Computed values

When an O atom (neighbours Ga at 1.89 Å (which has 4 O), Ga at 1.96 Å (4 O), Ga at 1.98 Å (4 O), Zn at 2.19 Å (4 O); 3.83 Å from the defect) at an O vacancy (charge +2; the missing O was bonded to 3 Ga; nearest metals Ga at 2.4 Å, Ga at 2.8 Å, Ga at 2.9 Å, Ga at 3.2 Å and Ga at 3.3 Å) in amorphous In-Ga-Zn oxide (In:Ga:Zn = 1:4:1) (1 eV broadening, energy scale calibrated to ZnO's measured peak) is calculated with LAK with a full core hole on r2SCAN geometries (remark: not checked against measurements; a learned potential made the glass; includes a lasting rearrangement of the glass), the σ_peak (O K-edge absorption, 1st of 2 peaks) is 1.49 Mb and the X-ray absorption cross-section σ at the 2nd of 2 O K-edge peaks is 0.89 Mb.